Ba5Ga2Bi5(110) surface [C2/m, No. 12], 4.5 Å slab by r²SCAN -> mean NN distance 3.100 Å, separation of the film's two opposite outermost atomic planes 3.716 Å, shortest nearest-neighbor distance 2.745 Å
Sc4Te4Se [C2/m], (110) surface, 3.8 Å film by r²SCAN -> mean NN distance 2.733 Å, separation of the film's two opposite outermost atomic planes 3.774 Å, shortest nearest-neighbor distance 2.611 Å
Ba2AgO4(001) surface [I4/mmm, No. 139], 12.9 Å slab by r²SCAN -> mean NN distance 2.236 Å, separation of the film's two opposite outermost atomic planes 10.59 Å, shortest nearest-neighbor distance 2.030 Å
SrTiF6(11-20) surface [R-3m, No. 166], 3.6 Å slab by HSE -> mean NN distance 1.944 Å, separation of the film's two opposite outermost atomic planes 2.521 Å, shortest nearest-neighbor distance 1.866 Å
Ti2NbIn [Fm-3m], (110) surface, 6.9 Å film by r²SCAN -> mean NN distance 2.800 Å, separation of the film's two opposite outermost atomic planes 4.763 Å, shortest nearest-neighbor distance 2.753 Å
Hf2Ti2N3(001) surface [C2/m, No. 12], 15.2 Å slab by r²SCAN -> mean NN distance 2.091 Å, separation of the film's two opposite outermost atomic planes 13.57 Å, shortest nearest-neighbor distance 1.955 Å
Mg2Ir3Sb, thin (10-10)-oriented layer, ~8 Å thick, indexed on the ordered crystal's axes, outermost Mg replaced by Cd by GGA-PBEsol -> mean NN distance 2.594 Å, geometric thickness (center to center of the outermost atoms) 6.909 Å, nearest-neighbor distance between a substituted site and the rest of the film 2.700 Å
Ru2Co3Ni2 [Cm], (010) surface, 5.3 Å film by GGA-PBEsol -> mean NN distance 2.437 Å, separation of the film's two opposite outermost atomic planes 3.548 Å, shortest nearest-neighbor distance 2.408 Å
SrPdAl3, thin (100)-oriented layer, approximately 13 Å thick, with Mg on the outermost Al sites by GGA-PBEsol -> mean NN distance 2.645 Å, geometric thickness (center to center of the outermost atoms) 11.89 Å, nearest-neighbor distance between a substituted site and the rest of the film 2.539 Å
Hg2Zn3SeTe4(11-20) surface [R3m, No. 160], 4.4 Å slab by HSE -> mean NN distance 2.568 Å, separation of the film's two opposite outermost atomic planes 2.997 Å, shortest nearest-neighbor distance 2.411 Å
Hf2NiCu3Al2(11-20) surface [P3m1, No. 156], 8.3 Å slab by r²SCAN -> mean NN distance 2.500 Å, separation of the film's two opposite outermost atomic planes 6.363 Å, shortest nearest-neighbor distance 2.357 Å
Co2Ni7, thin (11-20)-oriented layer, approx. thickness: 8 Å, orientation: {211} (parent cubic basis), substitution: Al for outermost Ni by GGA-PBEsol -> mean NN distance 2.393 Å, geometric thickness (center to center of the outermost atoms) 7.709 Å, nearest-neighbor distance between a substituted site and the rest of the film 2.410 Å
U2SbAsSe2(010) surface [P21/m, No. 11], 6.0 Å slab by GGA-PBEsol -> mean NN distance 2.806 Å, separation of the film's two opposite outermost atomic planes 4.303 Å, shortest nearest-neighbor distance 2.738 Å
Mo3Cr(110) surface [P4/mmm, No. 123], 4.3 Å slab by r²SCAN -> mean NN distance 2.440 Å, separation of the film's two opposite outermost atomic planes 2.020 Å, shortest nearest-neighbor distance 2.399 Å
Y5ScAl4(110) surface [P4/mmm, No. 123], 7.5 Å slab by r²SCAN -> mean NN distance 3.090 Å, separation of the film's two opposite outermost atomic planes 5.518 Å, shortest nearest-neighbor distance 3.031 Å
LaYInGa(110) surface [F-43m, No. 216], 10.5 Å slab by r²SCAN -> mean NN distance 3.183 Å, separation of the film's two opposite outermost atomic planes 8.374 Å, shortest nearest-neighbor distance 3.151 Å